Crystal & Space group & System & Functional & Remark & Result & expt. \\
\hline
Mg₅Bi₂Te₂ & P4̄m2 & - & r2SCAN+rVV10 & - & density 4.60 g/cm³; energy above competing phases 17 meV/atom; cohesive energy 2.74 eV/atom & - \\
LiMgZnAlS₄(011) & Pc & - & r²SCAN & - & surface energy 0.48 J/m² & - \\
LiAgZn₄Al₂O₈(201̄) & P2₁ & - & r²SCAN & - & surface energy 0.92 J/m² & - \\
rock-salt barium sulphide & Fm3̄m & - & the study of doping limits (r2SCAN, against HSE06's band edges) & - & p-type doping limit above the valence-band top -0.09 eV; n-type doping limit below the conduction-band bottom -1.57 eV; higher doping limit -0.09 eV & - \\
Tm₂V₂O₇ & P1̄ & - & r2SCAN+U & - & formation energy -3.23 eV per atom & - \\
Nb4N5 & I4/m & - & r²SCAN & - & shear modulus 170 GPa; Young's modulus 427 GPa & - \\
Ta₂W₆CoAl & P2/m & - & r²SCAN & - & volume 15.7 Å³ per atom & - \\
antimony sulfide(0001) & R3̄m & - & r2SCAN+rVV10 & - & ionization energy 5.86 eV & - \\
Zr₂Nb₂Mn₃Fe₃Si₂ & P6̄m2 & - & r²SCAN & - & volume 14.4 Å³ per atom & - \\
thallium(I) tungstate & P3̄m1 & - & r²SCAN & - & density 7.79 g/cm³; energy above competing phases 10 meV/atom; cohesive energy 5.11 eV/atom & Tl2WO4 (hexagonal): density 7.854 g/cm³ \\
Tc₄Pd₃Zn & P6̄m2 & neutral vacant Zn site & r²SCAN & - & change of the net moment by a vacancy 0.00 μB & - \\
KNaCuSi₄O₁₀(011̄) & P1̄ & - & r²SCAN & - & ionization energy 5.72 eV & - \\
Ba₂OTe & P4/nmm & - & r2SCAN+rVV10 & - & bulk modulus 41 GPa & - \\
TlSc5S6 & P-3m1 & - & r²SCAN & - & formation energy -1.94 eV per atom & - \\
Ta₂Nb₃Te₄ & C2/m & - & r²SCAN & - & magnetic moment 0.00 μB per atom & - \\
Lu2Mo3O12 & C2/c & - & r²SCAN & - & magnetic moment 0.00 μB per atom & - \\
SrPd & Fm3̄m & no spin & r²SCAN & - & density 5.51 g/cm³; cohesive energy 3.37 eV/atom; states at Fermi level 0.041 per eV per atom & - \\
La₂IrTa₃O₁₂ & P1̄ & - & r2SCANh & - & density 8.26 g/cm³; energy above competing phases 54 meV/atom & - \\
Ir₃AlSi₃ & P4₁ & - & PBEsol & - & density 11.06 g/cm³; energy above competing phases 67 meV/atom; states at Fermi level 0.02 per eV per atom & - \\
SrLa₂Al₃O₉ & P3̄m1 & neutral vacant O site & r²SCAN & - & change of the net moment by a vacancy -3.88 μB & - \\
Ni₂₆Zn₈N₉ & Amm2 & - & r²SCAN & - & density 8.18 g/cm³; energy above competing phases 25 meV/atom; cohesive energy 4.22 eV/atom; states at Fermi level 0.56 per eV per atom & - \\
CsRh₄Ge₂As & P4/nmm & - & r²SCAN & - & volume 21.1 Å³ per atom & - \\
Ni4Cu2Be3Si3 & P63/mmc & - & r²SCAN & - & shear modulus 81 GPa; Young's modulus 212 GPa & - \\
Zn₈In₃Ga₅O₂₀ & P1 & - & r²SCAN & - & bulk modulus 165 GPa & - \\
cubic sodium tungsten bronze Na₃W₄O₁₂ & Im3̄ & - & r²SCAN & - & shear modulus 111 GPa; Young's modulus 269 GPa & - \\
KOH & P21/c & - & r²SCAN & - & hole self-trapping energy 1.12 eV; depth of the self-trapped hole's level 3.24 eV & - \\
Bi₃IrSi₄Te₁₂ & R3 & - & r2SCAN+rVV10 & with spin-orbit coupling & energy above competing phases 61 meV/atom & - \\
Li₂MgC₃ & P4̄n2 & - & r²SCAN & - & density-of-states mass of the electrons 1.09 mₑ; density-of-states mass of the holes 3.15 mₑ; electrons' least distance to the next band, among the states near their edge 1.27 eV; electron mass in the lightest direction 0.42 mₑ; electron mass in the heaviest direction 0.48 mₑ; distance from the electrons' edge to the other spin's 0.00 eV & - \\
CdBe₄Te₅(100) & I4̄ & - & r2SCAN+rVV10 & - & surface energy 0.67 J/m² & - \\
Li₃CaLuSiN₄ & C2/m & - & r²SCAN & - & density 5.02 g/cm³; energy above competing phases 141 meV/atom; cohesive energy 4.62 eV/atom & - \\
Pt₂SnH₂ & I4/mmm & - & r2SCAN+rVV10 & - & magnetic moment 0.00 μB per atom & - \\
CsMgBi & P4/nmm & - & HSE06 & - & calculated band gap 1.13 eV & - \\